Simulation summary

According to r2SCAN on r2SCAN+rVV10 geometries, a surface O atom (bonded to Si, and to Hf of the adsorbate; 0.4 Å below the adsorbate-free surface's top heavy atom) beside the adsorbed product of the step Hf-O-H* + SiCl4 → Hf-O-SiCl3* + HCl (earlier: HfCl4 binds at O-H and loses Cl as HCl, then H2O replaces the grafted group's Cl with OH, releasing HCl (three times)) on OH-terminated α-cristobalite SiO2(101) bearing 4.9 single Si–OH groups per square nanometer (0.61 nm⁻² coverage) (remark: the product may have lower forms) has a Bader atomic charge q(O) in the electronic ground state of -1.44 e and a Bader charge on O in the core-hole state, including the charge of the hole of -0.82 e.
At the r2SCAN meta-GGA level, an In atom (neighbours O at 2.09, 2.11, 2.16, 2.18 and 2.27 Å; nearest metal Ga at 2.97 Å; 3.97 Å from the defect) at an O vacancy holding one H (charge 0; as H on metal; the missing O was bonded to 1 In, 1 Ga and 1 Zn; nearest metals In at 2.0 Å, Zn at 2.1 Å, Ga at 2.5 Å, Ga at 3.2 Å and Zn at 3.5 Å) in amorphous In-Ga-Zn oxide (In:Ga:Zn = 1:2:1) (remark: a learned potential made the glass; this form is never the stable one in HSE06) shows a s-channel spin population in the atom's projector augmented-wave sphere of -0.002 electrons, an α minus β p-electron population in the atom's PAW sphere of -0.002 electrons and an atomic d spin population ρd within the PAW radius of 0.000 electrons.
At the DFT-LDA level, wurtzite Al0.67Sc0.33N containing 4.17 at.% lanthanum relative to total cations (no applied stress, one SQS realization with cell contents Al30Sc16La2N48) (remark: the same calculation in r2SCAN+rVV10 missed its lab check) shows a high-frequency dielectric constant perpendicular to the c axis of 5.66 and an optical dielectric constant along the c-axis of 5.88.
According to ωB97M-V//ωB97X-D3(BJ), the reaction OsBr2(g) + e⁻ → OsBr⁺(g) + Br⁻(g) + e⁻ (remark: not checked against measurements) has a 0 K thermochemical limit for the reaction of 8.80 eV.
At the binary-encounter-Bethe (BEB) theory on Hartree-Fock orbitals with an ωB97M-V threshold level, gaseous Ga(CH2SiMe3)Cl2 (name: dichloro(trimethylsilylmethyl)gallium) (remark: not checked against measurements) shows a maximum total electron-impact ionization cross section of 22.6 Å² and an electron energy at the ionization cross section maximum of 73 eV.
At the CCSD(T)//PBE0-D3(BJ) level, the gas-phase reaction Cu(OMe) → CuH + HCHO (remark: not checked against measurements; a large T1 diagnostic) shows a ΔH‡ (298 K), one step of 96.0 kJ mol⁻¹.
According to r2SCAN-D4//ωB97X-D3(BJ), the gas-phase dissociative ionization e⁻ + Mg(NH2)(NEt2) → Mg(NEt2) + NH2⁺ + 2 e⁻ (remark: not checked against measurements) has a 0 K thermochemical limit for the reaction of 14.46 eV.
According to RPBE, an N dangling bond (backed by two Si) near the interface of Si3N4 on the polar faces of GaN (2.4 Å into the amorphous Si3N4 from interface 2, the N face, (000-1), of GaN against Si3N4, total charge 0, reaction: N• + H2 → N-H + H) (remark: one path at one site in one model; the released atom ends up bonded, not free; not checked against measurements) has an EIS − E(DB⁰) − E(H2, gas) of 0.81 eV, a transition-state energy relative to the isolated neutral dangling bond and gas-phase H2 of 1.66 eV and a reaction energy ΔEr with non-interacting reactants and non-interacting products of 0.72 eV.
According to harmonic transition-state theory on RPBE//rev-vdW-DF2, RuO2(ads) → RuO(ads) + O(ads) on Ru(0001) at an I precoverage of 5.9 nm⁻² (periodic surface cell of 1.02 square nanometres) (remark: the barrier may be too high, as the path starts above the reactants' lowest state; any barrier to entering the layer is left out) has a base-10 logarithm of the reaction probability per incident gas molecule at 300 °C, if not blocked by the layer of 0.0.
According to ωB97M-V/SMD//B3LYP-D4 with no outer waters, [Ag(H2O)5]⁺(aq) + C2H2N3⁻(aq) ⇌ [Ag(C2H2N3)(H2O)](aq) + 4 H2O (ligand, in any protonation state: 1,2,4-triazole) (remark: this method missed its lab check; the method's mean absolute error on like measurements is 8.1 log units; a structure keeps a stray imaginary mode) has a log₁₀ K_bind (25 °C) of 11.0 and a ΔG°_rxn(25 °C) of -62.6 kJ mol⁻¹.
According to HSE06 ΔSCF on r2SCAN+rVV10 geometries, a surface Al atom (bonded to 3 O, and to N of the adsorbate; 0.4 Å above the adsorbate-free surface's top heavy atom) beside reacted trisilylamine (split into H8NSi3 (on Al and O) and H (on Al)) on pristine (0001) facet of α-phase Al2O3 (0.73 nm⁻² coverage) (remark: its lab check passed, but had no case like this; other products may be lower) has a XPS chemical shift of Al 2p3/2 from the substrate component of -0.13 eV.
According to rev-vdW-DF2 on r2SCAN+rVV10 geometries, the reaction Al-N + H2O → Al-OH + H-N of one molecule with one Al-N bond in Al3O3N in non-crystalline form (local environment of one typical 1.82 Å bond: 2 O and 2 N around the attacked Al, 4 Al around the leaving N, whose remaining bonds make 106°, 115° and 127° with that bond) (remark: the same calculation in r2SCAN+rVV10 missed its lab check on reaction energies; a learned potential made the glass; other bonds change too; the search is unsure in glasses with a metal; the attacked bond doesn't fully break) has a reaction energy relative to the gas-phase molecule and the pristine glass (negative = exothermic) of 0.17 eV.
At the r2SCAN+rVV10 level, a surface Co atom (bonded to H and 7 Si, and to C of the adsorbate; 0.4 Å below the adsorbate-free surface's top heavy atom) beside intact adsorbed MgCp2 on adsorbate-free (111) surface of CoSi2 with Si/Co/Si as its top three atomic layers (0.91 nm⁻² coverage) (remark: partly dissociated, with a bond stretched by over 18%) shows a bonded Co–H distance of 1.72 Å, a smallest bonded Co–Si distance of 2.26 Å, a distance from Co to its farthest bonded Si neighbor of 2.47 Å and a bond length between surface Co and adsorbate C of 2.20 Å.
According to LAK on r2SCAN geometries, an O atom (neighbours Ga at 1.85 Å (which has 4 O), Zn at 1.96 Å (3 O), Zn at 1.99 Å (5 O); 2.73 Å from the defect) at an O vacancy (charge +1; the missing O was bonded to 1 In, 1 Ga and 1 Zn; nearest metals In at 1.8 Å, Ga at 2.2 Å, Zn at 2.2 Å, Zn at 2.8 Å and Ga at 3.0 Å) in amorphous InGaZnO4 generated with a cooling rate of 3 K/ps (remark: a learned potential made the glass; it may ionize in a larger cell; this form is never the stable one in HSE06) has a s-channel spin population in the atom's projector augmented-wave sphere of 0.009 electrons and an α minus β p-electron population in the atom's PAW sphere of 0.043 electrons.
According to ωB97X-D3(BJ), gaseous Zr(NMe2)3 (name: tris(dimethylamido)zirconium) has an energy of zero-point vibrations of 6.682 eV.
According to B2GP-PLYP-D3(BJ)//ωB97X-D3(BJ), the gas-phase ion-pair formation e⁻ + RuEt → Ru⁻ + C2H5⁺ + e⁻ (remark: not checked against measurements; a species has a lower, rearranged form; an atom's spin-orbit lowering may be too small) has a 0 K thermochemical limit for the reaction of 9.32 eV.
At the transition-state theory on rev-vdW-DF2//r2SCAN+rVV10 level, the reaction SiH2* → SiH* + H* (decomposition of an adsorbed fragment; the group's H moves to a surface Si atom that is bonded to its site) bridging neighbouring atoms of two dimers in one row (Si and Si) on otherwise clean silicon (001) surface with 2×1 periodicity and a single carbon atom immediately below the reaction site (2.36 nm² simulation cell) (remark: r2SCAN+rVV10 missed its lab check on barriers; a state with two lone dangling bonds may have a lower, spin-polarized form) shows a log10 of the rate constant in s⁻¹ at 400 °C of 10.2, a log10 of the rate constant in s⁻¹ at 600 °C of 10.8, a log10 of the rate constant in s⁻¹ at 800 °C of 11.2 and a log10 of the rate constant in s⁻¹ at 1000 °C of 11.5.
According to RPBE ΔSCF on r2SCAN+rVV10 geometries, an O atom (bonded to C and Si) of intact adsorbed Si(OEt)4 on clean (110)-oriented RuAl surface (1.00 nm⁻² coverage) (remark: not checked against measurements; at best metastable, as a reacted form is lower) has a core-level O 1s binding-energy shift (relative to O bonded to C and Si in gaseous Si(OEt)4, after adding the adsorbate-free surface's work function) of -1.13 eV.
According to ωB97M-V//ωB97X-D3(BJ), the gas-phase dissociation CH2tBu⁻ → CH3C(CH)(CH3)2⁻ + H (parent molecule: neopentyl radical) (remark: not checked against measurements) has a dissociation energy at 0 K of 4.06 eV.
According to r2SCAN + transition-state theory with r2SCAN vibrations, Rh–vacancy pair on the Si sublattice in Rh2Si (Pnma, #62) (remark: this method missed its lab check on diffusion in compounds; a lower path may exist) has a log10 of the defect diffusion coefficient along the c axis in cm²/s at 300 °C of -25.7.
At the r2SCAN+rVV10 level, the etch step *NH + HCl(g) → Cl (on 1 Ga) + *NH-H (HCl splitting its H-Cl bond) on GaN(10-10) facet whose top Ga atoms each carry one OH and whose top N atoms each carry one H (lateral cell size: 0.99 nm²) (remark: not checked against measurements) shows a ΔE_rxn from isolated reactants to product of 0.83 eV.
At the HSE06 on r2SCAN geometries level, an In atom (bonded to 5 O and 1 H; to 6 O without the defect; 1.89 Å from the defect) at an O vacancy holding two H (charge +2; as one H on metal and a hydroxyl; the missing O was bonded to 1 In and 3 Zn; nearest metals Zn at 1.8 Å, In at 2.0 Å, Zn at 2.4 Å, Zn at 2.4 Å and In at 3.6 Å) in amorphous InGaZnO_x (In/Ga/Zn molar ratio 5/1/6) (remark: such values missed their lab check, which had only other elements; a learned potential made the glass; includes a lasting rearrangement of the glass) shows a ¹¹⁵In nuclear quadrupole coupling constant (C_Q) of 106 MHz.
At the r2SCAN+rVV10 level, sphalerite-structure AlN:(Ca,Ta) with 4.17 at.% Ca and 2.08 at.% Ta relative to all cations (no applied stress, one SQS realization with cell contents Al45Ca2TaN48) (remark: not checked against measurements) shows a unit-cell edge length a of 4.411 Å.
According to LAK ΔSCF on r2SCAN geometries, a Zn atom (neighbours O at 1.91, 1.91 and 2.02 Å; H at 1.71 Å; nearest metal Zn at 2.83 Å; 1.71 Å from the defect) at interstitial H (charge -1; as H on metal; nearest metals Zn at 1.7 Å, Zn at 1.7 Å, Zn at 2.8 Å, Ga at 2.8 Å and Zn at 3.1 Å) in amorphous GaZnO_x (Ga/Zn = 1/2) (remark: not checked against measurements; a learned potential made the glass; usually not the lowest form at this charge; without the cell's charged background, about 0.2 eV higher per unit of positive charge) has a Zn 2p core-level shift (CLS) from the mean Zn binding energy in the pristine film of -0.26 eV.
According to r2SCAN+rVV10, the reaction Cl* + H* → HCl(g) (recombinative desorption) at the two atoms of one dimer (Si-Cl and Si-H) on (001)-(2×1) surface of Si, clean away from the reaction site (2.36 nm² simulation cell) has a zero-point vibrational energy (ZPVE) correction to the reaction energy for forming the separated products of -0.08 eV.
According to PBEsol on r2SCAN+rVV10 geometries, an orthorhombic (Pca2_1) Hf0.5Zr0.5O2(001) ferroelectric capacitor with Ir(110) electrodes at zero bias (thickness = 8 cation planes, ordered alloy configuration, misfit strain applied to the fcc Ir electrodes, abrupt interfaces and a single domain assumed, polarization w.r.t. nonpolar cubic fluorite) (remark: the same calculation in HSE06 missed its lab check) has an electron injection barrier at the electrode from which the polarization points away of 1.97 eV, a conduction-band offset from the electrode Fermi level (P toward the interface) of 2.06 eV, a hole Schottky barrier height with polarization pointing away from the interface of 2.07 eV and an EF − EV at the interface that the polarisation points towards of 1.98 eV.
At the r2SCAN+rVV10 level, Y-doped layered hexagonal AlN (16.7% of cation sites, layers held flat) (on a wurtzite-phase (0001) template at +2% epitaxial strain, single quasirandom Al40Y8N48 supercell) shows an average Bader charge of Al of 2.51 e, an average Bader charge of Y of 1.95 e and an average Bader charge of N of -2.42 e.
According to ωB97M-V//ωB97X-D3(BJ), the gas-phase dissociation CF3CH2OH⁻ (in loosely held pieces) → CF3CH2 + OH⁻ (parent molecule: 2,2,2-trifluoroethanol) (remark: not checked against measurements; the ion is at best metastable) has a dissociation energy at 0 K of 2.01 eV.
At the ωB97M(2)//PBE0-D3(BJ) level, the gas-phase reaction MgCp(NiPr2) → MgCp + NiPr2 (remark: not checked against measurements) shows an enthalpy of bond dissociation at 298 K of 292.0 kJ mol⁻¹.
At the vdW-DF2 level, the CF adsorption complex on clean Ir(111) (intact molecule, surface coverage 0.98 nm^-2) (remark: the same calculation in r2SCAN+rVV10 missed its lab check) shows an adsorption energy (negative if bound) of -4.42 eV.
According to optB88-vdW//r2SCAN+rVV10, RuO4 adsorbed on a full inhibitor layer of butyltrihydroxysilane (bound by Si(nBu)(OH)3 + NH2* → SiC4H11O3* + NH3; 3.4 per nm²), less one molecule per cell, on amorphous Si3N4 with surface densities of 4.3 NH2 and 4.3 NH per nm² (1.16 nm² periodic slab model) (remark: not checked against measurements; one patch of a glass that a learned potential made; the reference layer relaxed to a lower form; the slab has a lower form) has an adsorption energy for molecular (undissociated) adsorption, negative if favourable of -0.95 eV.
At the PBE0-D3(BJ) on r2SCAN+rVV10 geometries level, the reaction Si-CH3 + NH3 → Si-NH2 + CH4 of one molecule with one Si-CH3 bond in hydrogenated amorphous silicon carbide (a-SiC:H, 42 at.% H, Si40C44H60 cell) (one representative site: d(Si–C) = 1.89 Å, attacked Si neighbors 4 C, leaving C neighbors 3 H + 1 Si, ∠Si–C–X = 104°, 109°, 122° from this bond) (remark: not checked against measurements; the glass is a bond-switching model) shows an insertion energy of the intact molecule from the gas phase to a site beside the bond in the empty glass of -0.37 eV.